Computed values

r2SCAN predicts that Zr$_{3}$ReOsSi$_{2}$ (I4$_{1}$md) has an elastic shear modulus of 70 GPa and an elastic modulus of 188 GPa.

r2SCAN+rVV10 with HSE06 band edges predicts that SrF$_{2}$ (111) [Fm-3m] contacted by Y$_{3}$Ge$_{4}$ (001) [Cmcm] (remark: this method failed a lab check: a barrier's change between two metals on one substrate) has an n-type Schottky barrier height of 1.67 eV and a p-type Schottky barrier height of 7.40 eV.

r2SCAN+rVV10 with HSE06 band edges predicts that a WSSe/WTeSe heterobilayer has a conduction band offset E$_{c}$(top layer) − E$_{c}$(bottom layer) of 0.567 eV.

r2SCAN+rVV10 predicts that the PrCd (110) [Pm-3m]/CaS (100) [Fm-3m] interface (remark: this method failed a lab check: work of separation) has a work of interfacial separation of 0.732 J/m^2.

r2SCAN+rVV10 with HSE06 band edges gives ZrO$_{2}$ (100) [P4$_{2}$/nmc] contacted by Ta$_{2}$N (10-10) [P-31m], coincidence cell 2 (remark: this method failed a lab check: a barrier's change between two metals on one substrate) an n-type Schottky barrier height of 1.42 eV and a p-type Schottky barrier height of 4.27 eV.

r2SCAN+rVV10 with HSE06 band edges predicts that Fm-3m KCl(100) on I-42m Ag2BaGeS4(001) has a valence band offset E$_{v}$(film) − E$_{v}$(substrate) of -2.60 eV and a conduction band offset E$_{c}$(film) − E$_{c}$(substrate) of 2.37 eV.

r2SCAN+rVV10 predicts that the Rh (100) [Fm-3m]/SrRuO$_{3}$ (010) [Pnma] interface has a work of interfacial separation of 3.30 J/m^2, a minimum distance across the interface d$_{min}$ of 1.94 Å and a Φ(film) − Φ(substrate) of 0.397 eV.

r2SCAN+rVV10 with HSE06 band edges gives NaCl (100) [Fm-3m] contacted by Ni$_{3}$Sn$_{4}$ (001) [C2/m] (remark: this method failed a lab check: a barrier's change between two metals on one substrate) an n-type Schottky barrier height of 2.63 eV and a p-type Schottky barrier height of 4.06 eV.

r2SCAN+rVV10 gives the MgO (100) [Fm-3m]/ZrO$_{2}$ (001) [P4$_{2}$/nmc] interface a work of interfacial separation of 0.563 J/m^2, a minimum distance across the interface d$_{min}$ of 2.12 Å and an interfacial dipole shift of -0.713 eV.

r2SCAN+rVV10 with HSE06 band edges gives BaO$_{2}$ (001) [I4/mmm] on a LaP (100) [Fm-3m] substrate a valence band offset E$_{v}$(film) − E$_{v}$(substrate) of -1.96 eV and a conduction band offset E$_{c}$(film) − E$_{c}$(substrate) of 1.82 eV.

r2SCAN+rVV10 with HSE06 band edges gives CaS (100) [Fm-3m] contacted by Co$_{2}$MnSi (110) [Fm-3m] (remark: this method failed a lab check: a barrier's change between two metals on one substrate) an n-type Schottky barrier height of 0.583 eV and a p-type Schottky barrier height of 2.81 eV.

r2SCAN+rVV10 with HSE06 band edges gives a ZrS$_{2}$/PdSe$_{2}$ heterobilayer a conduction band offset E$_{c}$(top layer) − E$_{c}$(bottom layer) of -1.19 eV.

r2SCAN+rVV10 gives the PtSb (10-10) [P6$_{3}$/mmc]/MgO (100) [Fm-3m] interface a minimum distance across the interface d$_{min}$ of 3.01 Å and an interfacial dipole shift of 0.434 eV.

HSE06 + SOC gives the GaSb$_{0.5}$As$_{0.5}$/Al$_{0.8125}$In$_{0.1875}$As interface on a (001) In$_{0.25}$Ga$_{0.75}$As substrate a conduction band offset E$_{c}$(second layer) − E$_{c}$(first layer) of 0.129 eV, a valence band offset E$_{v}$(first layer) − E$_{v}$(second layer) of 0.995 eV, a theoretical band gap E$_{g}$ of the first layer of 0.824 eV and a theoretical band gap E$_{g}$ of the second layer of 1.95 eV.

r2SCAN predicts that CaCu$_{2}$O$_{4}$ (I4$_{1}$/a) has a cell volume per atom of 10.9 Å³ per atom.

r2SCAN+rVV10 gives Sn$_{2}$Nb$_{2}$O$_{7}$ (C2/m) a DFT (r2SCAN+rVV10) work of adhesion to the silver (001) surface of 0.50 J/m^2, an interfacial energy γ with the silver (001) surface calculated using r2SCAN+rVV10 of 1.14 J/m^2 and a r2SCAN+rVV10 wetting ratio with Ag(001) of 0.19.